Compound; Case; Method; Remark; Result
amorphous In-Ga-Zn-O (In:Ga:Zn = 5:1:6); -; DFT-r2SCAN; a learned potential made the glass; "mean Bader partial charge of indium 1.92 e; mean Bader partial charge of gallium 1.92 e; mean Bader partial charge of zinc 1.30 e; mean Bader partial charge of oxygen -1.29 e"
gas-phase dissociative ionization e⁻ + MoCpCl(CO) → MoCp(CO) + Cl⁺ + 2 e⁻; -; B2GP-PLYP-D3(BJ)//ωB97X-D3(BJ); "not checked against measurements; a ground state's spin is unsure; spin-contaminated"; thermochemical threshold Eth(0 K) 17.31 eV
clean TiN(100) surface; "MoO2Cl2 adsorbed on a full inhibitor layer of 3-hexyne (bound by hexyne → C6H9* + ½ H2; 2.8 per nm²), 1.78 nm² of surface per supercell"; transition-state theory on r²SCAN+rVV10; "not checked against measurements; its electronic state is in doubt; with estimated vibrations"; "molecular desorption activation energy from the local Arrhenius slope at 400 °C 3.49 eV; log10 of the prefactor of molecular desorption in s⁻¹ at 400 °C 19.1; log10 of the rate constant for non-dissociative desorption in s⁻¹ at 250 °C -14.6; log10 of the rate constant for non-dissociative desorption in s⁻¹ at 400 °C -7.0; log10 of the rate constant for non-dissociative desorption in s⁻¹ at 550 °C -2.3"
I⁻ formation from gaseous CF2ICF2I by electron-induced ion-pair dissociation, leaving CF2ICF2⁺; parent molecule: tetrafluoro-1,2-diiodoethane; PBE0-D3(BJ)//ωB97X-D3(BJ); not checked against measurements; thermochemical threshold Eth(0 K) 7.55 eV
transition state for the gas-phase ligand-exchange reaction Si(CH3)4 + BH3 → SiH(CH3)3 + BH2CH3; S = 0 pathway; ωB97X-D3(BJ); -; "breaking Si–C bond length 2.03 angstrom; Mayer bond order (MBO) of the Si–C bond being broken 0.67; breaking B–H bond length 1.21 angstrom; Mayer bond order (MBO) of the B–H bond being broken 0.72; length of the forming Si–H bond 1.99 angstrom; Mayer bond order of the developing silicon–hydrogen bond 0.20"
Cu2O(100) model of the Cu native oxide, with 5.6 bridging OH sites per nm²; reaction O-H* + MoO2Br2 → O-MoO2Br* + HBr, 1.43 nm² of surface per supercell; r²SCAN+rVV10; -; "Bader net atomic charge of the reacting O at the saddle point -1.19 e; Bader net atomic charge of the reacting H at the saddle point 0.53 e; Bader net atomic charge of the reacting Mo at the saddle point 2.40 e; Bader net atomic charge of the reacting Br at the saddle point -0.62 e"
S substituting for Al at the (211) twin boundary in θ-CuAl2; GB solute coverage = 1.36 atoms nm⁻²; LAK + Landauer transport; "the same calculation in r2SCAN missed its lab check on pure metals' clean boundaries; may include another fault beside the boundary; may not be converged"; "excess specific resistance relative to the clean boundary 0.154 fΩ m²; area-specific resistance 1.10 fΩ m²; electron reflection coefficient R (mean) 50.7 %; Landauer conductance per unit area 0.4602 ×10¹⁵ S/m²"
aluminum antimonide; indium-for-aluminum substitution, 1 × 10²⁰ neutral defects per cubic centimeter; PBEsol (partly with r²SCAN force constants) + T-matrix and Boltzmann transport; the same calculation in r2SCAN missed its lab check; "mode-averaged phonon-defect scattering rate at ν = 0.5 THz 0.058 ns⁻¹; mode-averaged phonon-defect scattering rate at ν = 1 THz 3.2 ns⁻¹; mode-averaged phonon-defect scattering rate at ν = 1.5 THz 71 ns⁻¹; mode-averaged phonon-defect scattering rate at ν = 2 THz 27 ns⁻¹; mode-averaged phonon-defect scattering rate at ν = 3 THz 7.0 ns⁻¹"
copper–platinum neutral-atom pair in isolation; lowest state found, referenced to the free atoms; scalar-relativistic MP2; "not checked against measurements; lacks spin-orbit coupling, which matters here; less sure, as one determinant describes the pair poorly"; "V(r = 1.3 Å) 38.45 eV; V(r = 1.4 Å) 22.96 eV"
amorphous InGaZnO4 (cooled at 270 K/ps); "10 non-hydroxyl O atoms (those within 4 Å of the defect) at interstitial H (charge -1; as a hydroxyl; nearest metals Ga at 2.5 Å, Zn at 2.6 Å, Ga at 2.6 Å, In at 2.8 Å and Ga at 3.0 Å)"; DFT-r2SCAN; "not checked against measurements; a learned potential made the glass; metals trap two of the electrons, and in HSE06 such forms are almost never as stable as charge +1; includes a lasting rearrangement of the glass; without the cell's charged background, about 0.2 eV higher per unit of positive charge"; mean initial-state ΔEB(O 1s) relative to the same atoms with no defect 0.14 eV
perovskite SrTiO3; (001) film clamped to the lattice of SrVO3, space group I4cm, pseudocubic axes a ≤ b; DFT-PBEsol; "not checked against measurements; omits the quantum motion that keeps real SrTiO3 non-polar"; "avg. Ti polar shift ∥ a 0.000 angstrom; average polar displacement of Ti along b 0.000 angstrom; mean polar displacement Δ_Ti along c 0.116 angstrom"
initially bare W(110), then modified (added H: 4.7 per nm²); recoil ejection of H from the surface, kick along the outward normal to the H atom, which has 3 H-W bonds to the surface and is outermost, 0.85 nm² cell at 0 K, one trajectory after a recoil of 3.329 eV; r²SCAN molecular dynamics; -; "increase in potential energy at t = 2.19 fs 0.55 eV; increase in potential energy at t = 4.75 fs 1.59 eV; increase in potential energy at t = 8.2 fs 2.52 eV; increase in potential energy at t = 13.24 fs 2.91 eV; increase in potential energy at t = 20.04 fs 3.06 eV"